Calculated properties

Q: What does PBE+D3(BJ) give for a 2D slab of monoclinic In2GaAlSe6 (Cm) (number of layers: 2) (remark: doubtful)?
A: The ionisation energy is 5.3 eV.

Measurements on In2O3 (Ia-3) find an ionisation energy of 8.15 eV.
Q: What does PBE0+D3(BJ) give for a (100)-oriented monoclinic In2O3 surface (C2/m) (6.4 Å slab)?
A: The ionisation energy is 7.9 eV.